DFT results

## ferroelectric orthorhombic HfO$_{2}$, substitutional magnesium impurity at the hafnium site complexed with a substitutional titanium impurity at the hafnium site (Mg$_{Hf}$–Ti$_{Hf}$), charge -1, spin 1/2, about C1 symmetry, nucleus: O with 1 Mg at 2.08 Å and 2 Hf at 2.24 to 2.25 Å, with the most spin
HSE06 results
remark: this charge is never the stable one; the electron may be partly the host's own
isotropic ¹⁷O hyperfine coupling a: -47.9 MHz
axial ¹⁷O hyperfine coupling b (A∥ = a + 2b): -126 MHz
quadrupole coupling eQVzz/h of ¹⁷O: -14.4 MHz
field-gradient asymmetry η: 0.08
net spin on the atom (in its Voronoi cell): 0.846 electrons
net s spin on the atom (in its PAW sphere): 0.012 electrons

## alpha-Al$_{2}$O$_{3}$, substitutional fluorine impurity at the oxygen site complexed with a substitutional germanium impurity at the aluminum site (F$_{O}$–Ge$_{Al}$), charge +1, spin 1/2, about C1 symmetry, nucleus: O with 1 Ge at 1.88 Å and 3 Al at 1.89 to 2.05 Å, 1.88 Å from the atom with the most spin
DD-PBE0 on HSE06 geometries results
remark: this charge is never the stable one
isotropic ¹⁷O hyperfine coupling a: -8.00 MHz
axial ¹⁷O hyperfine coupling b (A∥ = a + 2b): -3.32 MHz
net spin on the atom (in its Voronoi cell): 0.015 electrons

## HfZrO4 in Pc, F on O's site next to Mg on Hf's site, polar orthorhombic phase, Hf and Zr in alternate (001) planes, charge 0, spin 1/2, on the O site with 1 Hf and 2 Zr at a mean 2.11 Å, about C1 symmetry, nucleus: O with 1 Hf at 2.00 Å, 1 Zr at 2.10 Å and 1 Mg at 2.16 Å, 2.63 Å from the atom with the most spin
HSE06 results
remark: this charge is never the stable one
isotropic ¹⁷O hyperfine coupling a: -9.88 MHz
axial ¹⁷O hyperfine coupling b (A∥ = a + 2b): -8.38 MHz
quadrupole coupling eQVzz/h of ¹⁷O: -1.11 MHz
field-gradient asymmetry η: 0.63
net spin on the atom (in its Voronoi cell): 0.047 electrons
net s spin on the atom (in its PAW sphere): 0.002 electrons

## monoclinic Ga$_{2}$O$_{3}$, substitutional carbon impurity at the oxygen site complexed with a substitutional magnesium impurity at the gallium site (C$_{O}$–Mg$_{Ga}$), charge +2, spin 1/2, on the O site with 3 Ga at a mean 1.91 Å and the Ga site with 6 O at a mean 2.00 Å, about C1 symmetry, nucleus: O with 1 C at 1.37 Å and 2 Ga at 1.94 to 2.19 Å, 1.37 Å from the atom with the most spin
PBEsol on HSE06 geometries results
isotropic ¹⁷O hyperfine coupling a: -3.03 MHz
axial ¹⁷O hyperfine coupling b (A∥ = a + 2b): -14.1 MHz
quadrupole coupling eQVzz/h of ¹⁷O: -6.28 MHz
net spin on the atom (in its Voronoi cell): 0.084 electrons

## monoclinic ZrO$_{2}$ in P2$_{1}$/c, no. 14, substitutional hafnium impurity at the zirconium site complexed with a substitutional titanium impurity at the zirconium site (Hf$_{Zr}$–Ti$_{Zr}$), charge -2, spin 1, about C1 symmetry, nucleus: O with 2 Zr at 1.98 to 2.06 Å and 1 Ti at 2.15 Å, 2.15 Å from the atom with the most spin
DD-PBE0 on HSE06 geometries results
isotropic ¹⁷O hyperfine coupling a: 3.20 MHz
axial ¹⁷O hyperfine coupling b (A∥ = a + 2b): 0.34 MHz
quadrupole coupling eQVzz/h of ¹⁷O: -0.57 MHz
net spin on the atom (in its Voronoi cell): 0.040 electrons